Calculated properties

crystal, case, functional, remark, result
clean Cu(111), "inhibitor layer of acetylacetone (enol) (bound by Hacac → C5H7O2* + ½ H2), 1.48 nm² cell", rev-vdW-DF2//r2SCAN+rVV10, r2SCAN+rVV10 missed its lab check on layers' densities and losses, mean reaction energy of the molecules added between 0 and 0.7 per nm² -0.24 eV; mean reaction energy of the molecules added between 0.7 and 1.3 per nm² -0.39 eV; mean reaction energy of the molecules added between 1.3 and 2 per nm² -0.23 eV; mean reaction energy of the molecules added between 2 and 2.7 per nm² -0.21 eV; mean reaction energy of the molecules added between 2.7 and 3.4 per nm² 0.36 eV
clean Mo(110), "inhibitor layer of isopropanol (bound by iPrOH → C3H7O* + ½ H2), 1.54 nm² cell", optB88-vdW//r2SCAN+rVV10, r2SCAN+rVV10 missed its lab check on layers' densities and losses, mean reaction energy of the molecules added between 0 and 0.7 per nm² -2.04 eV; mean reaction energy of the molecules added between 0.7 and 1.3 per nm² -2.07 eV; mean reaction energy of the molecules added between 1.3 and 2 per nm² -2.00 eV; mean reaction energy of the molecules added between 2 and 2.6 per nm² -1.96 eV; mean reaction energy of the molecules added between 2.6 and 3.3 per nm² -1.66 eV
amorphous Ta2O5 with 4.7 OH per nm², "inhibitor layer of aniline (bound by aniline + OH* → C6H6N* + H2O), 1.27 nm² cell", rev-vdW-DF2//r2SCAN+rVV10, r2SCAN+rVV10 missed its lab check on layers' densities and losses; one patch of a glass that a learned potential made; the slab has a lower form, mean reaction energy of the molecules added between 0 and 0.8 per nm² 0.13 eV; mean reaction energy of the molecules added between 0.8 and 1.6 per nm² 0.12 eV; mean reaction energy of the molecules added between 1.6 and 2.4 per nm² 0.07 eV; mean reaction energy of the molecules added between 2.4 and 3.1 per nm² 0.08 eV
clean Ru(0001), "inhibitor layer of 1-hexene (bound by BuCHCH2 → C6H11* + ½ H2), 1.57 nm² cell", r2SCAN+rVV10, this method missed its lab check on layers' densities and losses; the full layer's count is a toss-up, mean reaction energy of the molecules added between 3.8 and 4.4 per nm² -1.06 eV; mean reaction energy of the molecules added between 4.4 and 5.1 per nm² -0.29 eV
clean W(110), "inhibitor layer of CF3C2H4SH (bound by CF3C2H4SH → C3H4SF3* + ½ H2), 1.48 nm² cell", r2SCAN+rVV10, this method missed its lab check on layers' densities and losses; its electronic state is in doubt, mean reaction energy of the molecules added between 0 and 0.7 per nm² -2.66 eV; mean reaction energy of the molecules added between 0.7 and 1.3 per nm² -2.73 eV; mean reaction energy of the molecules added between 1.3 and 2 per nm² -2.83 eV; mean reaction energy of the molecules added between 2 and 2.7 per nm² -2.83 eV; mean reaction energy of the molecules added between 2.7 and 3.4 per nm² -2.83 eV; mean reaction energy of the molecules added between 3.4 and 4 per nm² -2.77 eV
clean Au(111), "ordered monolayer of the thiol C6HF5S (R-SH → RS* + ½ H2, R = pentafluorophenyl)", optB88-vdW on rev-vdW-DF2 geometries, "not checked against measurements; without the metal adatoms that real thiolates bind; without the herringbone reconstruction; a small difference, which magnifies errors", "incremental reaction energy per added molecule (2.75 → 3.43 nm⁻², negative if exothermic) -1.3 eV; incremental reaction energy per added molecule (3.43 → 3.92 nm⁻², negative if exothermic) 0.5 eV"
clean Ag(111), "ordered monolayer of the thiol C12H26S (R-SH → RS* + ½ H2, R = dodecyl)", optB88-vdW on rev-vdW-DF2 geometries, "not checked against measurements; without the metal adatoms that real thiolates bind; a small difference, which magnifies errors", "incremental reaction energy per added molecule (3.97 → 4.63 nm⁻², negative if exothermic) -2.2 eV; incremental reaction energy per added molecule (4.63 → 5.56 nm⁻², negative if exothermic) -1.9 eV"
bare (001)-oriented monoclinic HfO2 surface, "ordered monolayer of the thiol C11H24OS (R-SH → RS* + H*, R = 11-hydroxyundecyl, H* on a surface anion)", rev-vdW-DF2, "not checked against measurements; a small difference, which magnifies errors; at one density or more, includes a rearrangement of the surface", "incremental reaction energy per added molecule (2.53 → 3.79 nm⁻², negative if exothermic) -2.6 eV"